Relaxed structures from a DFT study of the aqueous cleavage of the Si-H bond of SiH(NH2)2-H (a cluster model of hydrogen-rich nitride or polysilazane) by HF; 3 further explicit waters

They can include metastable forms and fragments. Learned potentials proposed many of the starting structures.

The reactants' complex (1 F, 13 H, 2 N, 3 O and 1 Si atoms, singlet), relaxed in B3LYP-D4 in a continuum of water:
20
pbc="F F F"
N 1.401 0.594 -0.083
Si 0.373 1.798 -1.007
N -1.171 1.179 -1.308
H 0.329 2.962 -0.103
F 0.007 -0.205 1.994
O -2.362 0.778 1.502
O -0.241 -2.539 0.887
O 1.332 -2.008 -1.289
H 2.336 0.946 0.159
H 0.907 0.309 0.822
H 1.106 2.046 -2.261
H -1.342 0.539 -2.082
H 0.767 -2.015 -2.076
H 0.741 -2.29 -0.545
H -1.804 1.013 -0.519
H -1.46 0.424 1.737
H 1.524 -0.297 -0.617
H -0.153 -1.671 1.375
H 0.122 -3.209 1.484
H -2.41 1.645 1.93

The products' complex (1 F, 13 H, 2 N, 3 O and 1 Si atoms, singlet), relaxed in B3LYP-D4 in a continuum of water:
20
pbc="F F F"
N 0.535 1.062 1.729
Si -0.406 -0.247 0.563
N -1.425 -1.46 -0.643
H 0.312 4.284 0.751
F -1.402 1.069 -0.008
O 0.59 -1.557 1.124
O 0.736 0.097 -0.731
O 1.336 -1.964 -2.378
H 0.299 2.03 1.49
H 1.553 0.977 1.661
H -1.405 -0.511 1.66
H -1.918 -2.183 -0.111
H -2.132 -0.954 -1.184
H -0.32 4.024 0.415
H -0.819 -1.942 -1.316
H 1.406 -1.677 0.617
H 0.29 0.931 2.715
H 0.471 0.861 -1.262
H 1.155 -1.169 -1.812
H 1.145 -1.673 -3.282

An intermediate (1 F, 13 H, 2 N, 3 O and 1 Si atoms, singlet), relaxed in B3LYP-D4 in a continuum of water:
20
pbc="F F F"
N 0.072 0.456 1.272
Si 0.993 -0.916 0.188
N 1.965 -2.33 -0.844
H 0.506 -1.969 1.112
F -1.621 1.259 -1.347
O -0.047 3.043 -0.306
O 0.172 -0.556 -1.196
O -2.912 0.386 0.731
H 0.205 1.415 0.911
H 0.427 0.442 2.233
H 2.297 -0.279 0.489
H 2.492 -1.944 -1.635
H 1.329 -3.036 -1.231
H -2.498 0.716 -0.115
H 2.639 -2.83 -0.255
H -0.706 2.435 -0.743
H -0.949 0.309 1.321
H -0.527 0.165 -1.229
H -3.259 -0.492 0.516
H -0.579 3.726 0.128

An intermediate (1 F, 13 H, 2 N, 3 O and 1 Si atoms, singlet), relaxed in B3LYP-D4 in a continuum of water:
20
pbc="F F F"
N 2.348 -0.783 -1.14
Si 0.538 0.097 -1.505
N 0.891 1.236 -0.227
H -0.059 -1.211 -1.146
F -1.015 0.808 -1.822
O -3.312 0.208 -0.375
O 0.231 0.034 2.224
O -2.395 -0.706 2.104
H 2.439 -1.124 -0.177
H 2.472 -1.597 -1.75
H 1.005 0.295 -2.899
H 0.323 2.084 -0.221
H 1.862 1.484 -0.04
H -2.837 -0.248 2.835
H 0.476 0.451 1.349
H 0.814 -0.737 2.304
H 3.15 -0.166 -1.313
H -1.442 -0.442 2.176
H -2.986 -0.104 0.5
H -2.503 0.423 -0.878

An intermediate (1 F, 13 H, 2 N, 3 O and 1 Si atoms, singlet), relaxed in B3LYP-D4 in a continuum of water:
20
pbc="F F F"
N -1.731 0.885 1.99
Si -0.209 -0.1 1.122
N 1.287 -1.142 0.318
H 0.716 0.381 2.216
F -0.61 -1.499 2.109
O 0.15 1.317 0.099
O 0.13 1.089 -2.538
O 0.665 -1.593 -2.603
H -1.412 1.676 2.557
H -2.383 1.26 1.295
H -1.156 -0.598 0.062
H 1.121 -1.376 -0.674
H 2.173 -0.629 0.361
H 0.464 -0.625 -2.668
H 1.429 -2.022 0.821
H -0.763 1.32 -2.835
H -2.27 0.271 2.609
H 0.118 1.213 -1.543
H 1.445 -1.725 -3.163
H 0.833 1.897 0.466
